Calculated properties

formula & space group & theory & remark & K/G & longitudinal elastic wave velocity (v$_{l}$) [km/s] & transverse elastic wave velocity v$_{t}$ [km/s] & mean acoustic wave velocity [km/s] & T$_{D}$ [K] & κ$_{min}$ [W/m-K] \\
\hline
orthorhombic PdLuGe & No. 44 & r²SCAN & metallic, and in good metals electrons carry most of the heat & 2.39 & 4.20 & 2.18 & 2.43 & 274 & 0.68 \\
triclinic Pd$_{13}$B$_{2}$ & No. 2 & r²SCAN & metallic, and in good metals electrons carry most of the heat & 4.15 & 4.56 & 1.95 & 2.20 & 271 & 0.81 \\
triclinic Au$_{2}$BaGeSeS$_{3}$ & No. 1 & r2SCAN+rVV10 & - & 3.11 & 2.85 & 1.35 & 1.52 & 154 & 0.36 \\
tetragonal NbCrO$_{4}$ & No. 109 & r2SCAN+U & - & 2.09 & 8.31 & 4.49 & 5.01 & 673 & 2.0 \\